Compound; Symmetry; System; Theory; Remark; Result
monoclinic O₂Zr; -; (Ti_Zr–Sc_Zr) defect complex, charge state -1; r2SCAN; such values missed their lab check; "O 1s binding energy shift relative to defect-free bulk in the initial-state approximation (single atom 3.1 Å from the defect centre) -0.34 eV; O 1s binding energy shift relative to defect-free bulk in the initial-state approximation (single atom 3.2 Å from the defect centre) -0.18 eV; O 1s binding energy shift relative to defect-free bulk in the initial-state approximation (single atom 3.6 Å from the defect centre) -0.20 eV; O 1s binding energy shift relative to defect-free bulk in the initial-state approximation (single atom 3.8 Å from the defect centre) -0.35 eV; O 1s binding energy shift relative to defect-free bulk in the initial-state approximation (single atom 4.0 Å from the defect centre) -0.37 eV; O 1s binding energy shift relative to defect-free bulk in the initial-state approximation (single atom 4.2 Å from the defect centre) -0.30 eV"
alpha-Al₂O₃; -; Agᵢ center, charge state +1; r2SCAN; "such values missed their lab check; metastable, as the same atoms form a lower defect"; "ΔEB(O 1s) relative to the perfect crystal (initial state, mean of 6 atoms 2.2 Å from the defect centre) 0.65 eV; O 1s binding energy shift relative to defect-free bulk in the initial-state approximation (single atom 3.3 Å from the defect centre) 0.53 eV"
HfZrO4; Pc; N on O's site next to Y on Hf's site, polar orthorhombic phase, Hf and Zr in alternate (001) planes, charge 0, on the O site with 2 Zr at 2.04 to 2.16 Å and 1 Hf at 2.13 Å; r2SCAN; such values missed their lab check; "O 1s binding energy shift relative to defect-free bulk in the initial-state approximation (single atom 3.1 Å from the defect centre) -0.27 eV; O 1s binding energy shift relative to defect-free bulk in the initial-state approximation (single atom 3.3 Å from the defect centre) -0.08 eV; O 1s binding energy shift relative to defect-free bulk in the initial-state approximation (single atom 3.5 Å from the defect centre) -0.13 eV; O 1s binding energy shift relative to defect-free bulk in the initial-state approximation (single atom 3.8 Å from the defect centre) -0.15 eV; O 1s binding energy shift relative to defect-free bulk in the initial-state approximation (single atom 4.2 Å from the defect centre) 0.08 eV; O 1s binding energy shift relative to defect-free bulk in the initial-state approximation (single atom 5.6 Å from the defect centre) 0.27 eV"